{"formula": "fragmentation of an isolated Ru(CO)2 molecule into Ru(CO)⁻ and CO upon electron attachment", "xc": "B2GP-PLYP-D3(BJ)//ωB97X-D3(BJ)", "remark": "not checked against measurements; spin-contaminated", "thermochemical threshold energy at 0 K [eV]": 1.01}
{"formula": "gas-phase electron-impact dissociative ionization e + C2HF → C2H⁺ + F + 2e", "case": "parent molecule: fluoroacetylene", "xc": "r2SCAN-D4//ωB97X-D3(BJ)", "thermochemical threshold energy at 0 K [eV]": 16.88}
{"formula": "gas-phase ion-pair process e⁻ + SiF(SH) → SiF⁺ + SH⁻ + e⁻", "xc": "CCSD(T)//ωB97X-D3(BJ)", "remark": "not checked against measurements", "thermochemical threshold energy at 0 K [eV]": 8.83}
{"formula": "the gas-phase dissociative ionization e⁻ + ZnEtI → ZnI⁺ + C2H5 + 2 e⁻", "xc": "B2GP-PLYP-D3(BJ)//ωB97X-D3(BJ)", "remark": "not checked against measurements", "thermochemical threshold energy at 0 K [eV]": 11.03}
{"formula": "the gas-phase dissociative ionization e⁻ + Ir(dmae)2 → Ir(dmae)⁺ + dmae + 2 e⁻", "case": "dmae: 2-dimethylaminoethoxo", "xc": "ωB97M-V//ωB97X-D3(BJ)", "remark": "not checked against measurements", "thermochemical threshold energy at 0 K [eV]": 11.89}
{"formula": "the gas-phase dissociative ionization e⁻ + HfCpF → HfF⁺ + Cp + 2 e⁻", "xc": "B2GP-PLYP-D3(BJ)//ωB97X-D3(BJ)", "remark": "not checked against measurements", "thermochemical threshold energy at 0 K [eV]": 11.55}
{"formula": "the gas-phase dissociative ionization e⁻ + ZnH(SiMe3) → ZnH + SiMe3⁺ + 2 e⁻", "xc": "ωB97M-V//ωB97X-D3(BJ)", "remark": "not checked against measurements", "thermochemical threshold energy at 0 K [eV]": 8.98}
{"formula": "the gas-phase dissociative ionization e⁻ + Zr(SiMe3)Cl3 → ZrCl3 + SiMe3⁺ + 2 e⁻", "xc": "PBE0-D3(BJ)//ωB97X-D3(BJ)", "remark": "not checked against measurements", "thermochemical threshold energy at 0 K [eV]": 8.61}
{"formula": "gas-phase dissociative electron attachment e⁻ + GaCl(NMe2)2 → Ga(NMe2)2⁻ + Cl", "xc": "ωB97M-V//ωB97X-D3(BJ)", "remark": "not checked against measurements", "thermochemical threshold energy at 0 K [eV]": 2.89}
{"formula": "process SnH3(SiH3)(g) + e⁻ → SnH2(SiH3)(g) + H⁺(g) + 2e⁻", "xc": "CCSD(T)//ωB97X-D3(BJ)", "remark": "not checked against measurements", "thermochemical threshold energy at 0 K [eV]": 16.75}
{"formula": "gas-phase dissociative electron attachment e⁻ + ZrCl3(SMe) → ZrCl2(SMe) + Cl⁻", "xc": "ωB97M-V//ωB97X-D3(BJ)", "remark": "not checked against measurements", "thermochemical threshold energy at 0 K [eV]": 1.38}
{"formula": "GeCl + F⁻ channel of DEA to gaseous GeFCl", "xc": "B2GP-PLYP-D3(BJ)//ωB97X-D3(BJ)", "remark": "not checked against measurements", "thermochemical threshold energy at 0 K [eV]": 2.07}